Computed values

With r2SCAN with the gap of HSE06, with independent particles, we obtain for HgAuTeF (P21/m) a largest principal refractive index at 1550 nm of 3.12.

With r2SCAN+rVV10 with the gap of HSE06, with independent particles, we obtain for AgGaTeSe (I212121) a largest principal refractive index at 1550 nm of 2.93.

Calculations on InSbTe3 (R3m) with r2SCAN+rVV10 with the gap of HSE06, with independent particles yield a largest principal refractive index at 1550 nm of 5.59.

Calculations on ordered CuIn0.5Al0.5Se0.5S1.5 (P1) with r2SCAN with the gap of HSE06, with independent particles yield a largest principal refractive index at 1550 nm of 2.60.

Calculations on Ca2CdN2 (I4/mmm) with r2SCAN with the gap of HSE06, with independent particles yield a largest principal refractive index at 1550 nm of 2.96.

With r2SCAN with the gap of HSE06, with independent particles, we obtain for HgAuSeF (P21/m) a largest principal refractive index at 1550 nm of 2.79.

With r2SCAN with the gap of HSE06, with independent particles, we obtain for ordered CdGe0.5Si0.5P2 (I-4) a largest principal refractive index at 1550 nm of 3.16.

Calculations on MgBe2Te3 (Cc) with r2SCAN with the gap of HSE06, with independent particles yield a largest principal refractive index at 1550 nm of 2.52.

With r2SCAN+rVV10 with the gap of HSE06, with independent particles, we obtain for LiGeSbSe3 (P3m1) a largest principal refractive index at 1550 nm of 4.49.

Calculations on ScInTe3 (R3m) with r2SCAN+rVV10 with the gap of HSE06, with independent particles yield a largest principal refractive index at 1550 nm of 3.28.

With r2SCAN with the gap of HSE06, with independent particles, we obtain for CdZnTe2 (I-42d) a largest principal refractive index at 1550 nm of 2.75.

Calculations on Hf3Ni3Sb4 (I-43d) with r2SCAN+rVV10 with the gap of HSE06, with independent particles yield a largest principal refractive index at 1550 nm of 5.52.